Computed values

DFT (PBEsol) predicts that orthorhombic lanthanum manganite (remark: doubtful: the moment doesn't fit the electron count, so bands are partly filled on this k-mesh) has a maximum atom-resolved spin moment of 3.255 μ_B. Experimentally, LaMnO3 (Pnma) has an ordered moment of 3.7 μB (orthorhombic, for Mn, 4.2 K).
hybrid DFT (HSE06) gives the Nb₂VSe₄ (010) surface (space group C2/m, No. 12) (6.9-Å-thick slab) (remark: not the ground state) a maximum atom-resolved spin moment of 2.548 μ_B.